{"formula": "amorphous Ga-Zn oxide (Ga:Zn = 1:5)", "case": "Zn atom (bonded to 3 O and 1 H; to 4 O without the defect; 1.84 Å from the defect) at an O vacancy with one H 2.4 Å away (charge -1; as H on metal; the missing O was bonded to 4 Zn; the metals nearest to the vacant site are Zn at 1.6 Å, Zn at 1.6 Å, Zn at 1.8 Å, Zn at 2.3 Å and Zn at 3.2 Å)", "xc": "LAK on r2SCAN geometries", "remark": "such values missed their lab check; a learned potential made the glass; the structure isn't a minimum in HSE06; it may ionize in a larger cell; metals trap two of the electrons, and in HSE06 such forms are almost never as stable as charge +1", "⁶⁷Zn quadrupole coupling C_Q (eQV_zz/h) [MHz]": -16.8}